MnSe (space group P4/nmm) was studied in the RPA on the spins' coupling (on r2SCAN+U's orbitals), where its RPA energy difference ΔE = E(AFM) − E(FM) equals -298 meV per magnetic atom.

Within RPA, on the try's structure, Bi1 Mo2 O10 (space group P2₁/m) (remark: too small to rank the orders) is found to have a RPA energy difference ΔE = E(AFM) − E(FM) of 0.0 meV per magnetic atom.

As2 La1 Mn2 Nd1 Te2 (space group P2₁/m) was studied in the RPA on the spins' coupling (on r2SCAN+U's orbitals), where its RPA energy difference ΔE = E(AFM) − E(FM) equals -266 meV per magnetic atom.

Within the RPA on the spins' coupling (on r2SCAN+U's orbitals), niobium vanadium telluride (NbV₇Te₈) (space group P3̄m1) is found to have a RPA energy difference ΔE = E(AFM) − E(FM) of -258 meV per magnetic atom.

orthorhombic lanthanum iron oxide (space group Pnma) was studied in the RPA on the spins' coupling (on r2SCAN+U's orbitals), where its RPA energy difference ΔE = E(AFM) − E(FM) equals -205 meV per magnetic atom and its RPA superexchange coupling across one anion equals -34.2 meV.

LaMnAsTe (space group Pmmn) was studied in the RPA on the spins' coupling (on r2SCAN+U's orbitals), where its RPA energy difference ΔE = E(AFM) − E(FM) equals -248 meV per magnetic atom.

Within the RPA on the spins' coupling (on r2SCAN+U's orbitals), manganese vanadium oxide (MnV₄O₅) (space group C2/m) is found to have a RPA energy difference ΔE = E(AFM) − E(FM) of -290 meV per magnetic atom.

Mg2Nb2VO8 (space group C2/c) was studied in the RPA on the spins' coupling (on r2SCAN+U's orbitals), where its RPA energy difference ΔE = E(AFM) − E(FM) equals -46 meV per magnetic atom.

4H-SrMnO3 (space group P63/mmc) was studied in the RPA on the spins' coupling (on r2SCAN+U's orbitals), where its RPA energy difference ΔE = E(AFM) − E(FM) equals -104 meV per magnetic atom.

Within the RPA on the spins' coupling (on r2SCAN+U's orbitals), chromium ruthenium oxide (Cr₂Ru₂O₁₁) (space group R3̄c) is found to have a RPA energy difference ΔE = E(AFM) − E(FM) of -381 meV per magnetic atom and a RPA superexchange coupling across one anion of -127.0 meV.

Within the RPA on the spins' coupling (on r2SCAN+U's orbitals), Fe₂O₃·2H₂O (space group C2) is found to have a RPA energy difference ΔE = E(AFM) − E(FM) of -289 meV per magnetic atom and a RPA superexchange coupling across one anion of -96.4 meV.

Within the RPA on the spins' coupling (on r2SCAN+U's orbitals), spinel MnFe2O4 (space group Fd-3m) is found to have a RPA energy difference ΔE = E(AFM) − E(FM) of -168 meV per magnetic atom and a RPA superexchange coupling across one anion of -21.0 meV.

Within the RPA on the spins' coupling (on r2SCAN+U's orbitals), sodium iron chloride (NaFe₂Cl₈) (space group C2/m) (remark: too small to rank the orders) is found to have a RPA energy difference ΔE = E(AFM) − E(FM) of -2 meV per magnetic atom.

VF4 (space group I4/mmm) was studied in the RPA on the spins' coupling (on r2SCAN+U's orbitals), where its RPA energy difference ΔE = E(AFM) − E(FM) equals -24 meV per magnetic atom and its RPA superexchange coupling across one anion equals -6.1 meV.